r²SCAN run on rhombohedral CaLa3Pt8 (space group R3m, rhombohedral) finished: formation energy from the elements = -1.14 eV/atom
r²SCAN run on rhombohedral Y2Rh2Zn15 (space group R-3m, rhombohedral) finished: formation energy from the elements = -0.35 eV/atom
r²SCAN run on tetragonal RbCaH2F (space group P4/mmm, tetragonal) finished: formation energy from the elements = -1.57 eV/atom
r2SCAN+rVV10 run on Cs3Ca2H7 (space group Cmmm) finished: formation energy from the elements = -0.49 eV/atom
r²SCAN run on monoclinic Am5Ru2O12 (space group C2/m, monoclinic) finished: formation energy from the elements = -2.61 eV/atom
r2SCAN+rVV10 run on orthorhombic Fr2LiTaSe4 (space group Fddd, orthorhombic) finished: formation energy from the elements = -1.31 eV/atom
r²SCAN run on monoclinic Ti6P2N (space group C2/m, monoclinic) finished: formation energy from the elements = -1.25 eV/atom
r²SCAN run on tetragonal K3MnH5 (space group I4/mcm, tetragonal) finished: formation energy from the elements = -0.24 eV/atom
r2SCAN+rVV10 run on monoclinic Rb6AuH2Cl3 (space group C2/m, monoclinic) finished: formation energy from the elements = -1.23 eV/atom
r2SCAN+rVV10 run on triclinic C10H18O4Sn2 (space group P-1, triclinic) finished: formation energy from the elements = -0.28 eV/atom
r2SCAN+rVV10 run on monoclinic K2NaTlBr4 (space group P2/m, monoclinic) finished: formation energy from the elements = -1.65 eV/atom
r2SCAN+rVV10 run on orthorhombic La3GeTe2 (space group Immm, orthorhombic) finished: formation energy from the elements = -1.64 eV/atom
r²SCAN run on CaLa2Ru (space group P21/m) finished: formation energy from the elements = -0.20 eV/atom
r²SCAN run on monoclinic K3Na2OsO6 (space group C2/m, monoclinic) finished: formation energy from the elements = -1.57 eV/atom
r²SCAN run on ZrTi2Ni (space group Cmcm) finished: formation energy from the elements = -0.22 eV/atom
r²SCAN run on monoclinic SrGa2P2 (space group P2_1/c, monoclinic) finished: formation energy from the elements = -0.77 eV/atom
r²SCAN run on orthorhombic NbV6Ru5 (space group Cmmm, orthorhombic) finished: formation energy from the elements = -0.30 eV/atom
r²SCAN run on LiPb2IO6 (space group C2/m) finished: formation energy from the elements = -1.09 eV/atom
r²SCAN run on orthorhombic WAlGe (space group Fdd2, orthorhombic) finished: formation energy from the elements = -0.06 eV/atom
r2SCAN+rVV10 run on monoclinic Ga2AlAsSe3 (space group Cm, monoclinic) finished: formation energy from the elements = -0.70 eV/atom
r²SCAN run on monoclinic LaMg3Rh (space group P2_1/m, monoclinic) finished: formation energy from the elements = -0.37 eV/atom
r2SCAN+rVV10 run on orthorhombic Ca2ZnBi2 (space group Ibam, orthorhombic) finished: formation energy from the elements = -0.77 eV/atom
r²SCAN run on TaNbCAs (space group P-3m1) finished: formation energy from the elements = -0.71 eV/atom
r2SCAN+rVV10 run on C13H9AlBCl6N (space group P-1) finished: formation energy from the elements = -0.40 eV/atom